Computed values

Q: What does MACE-MPA-0 (machine-learned potential) give for cubic HfIr4Zr in F-43m?
A: The energy of formation is -0.7 eV/atom.

Task: estimate the GAM result for tetragonal Al2CSc4SiZr2 in I4/mmm.
Answer: energy of formation 0.0 eV/atom

Q: What does PBEsol give for Ni4AgAl5 in P4/mmm?
A: The energy of formation is -0.6 eV/atom.

Q: What does r²SCAN give for Nb4B2SnGe in P-6m2?
A: The energy of formation is -0.5 eV/atom.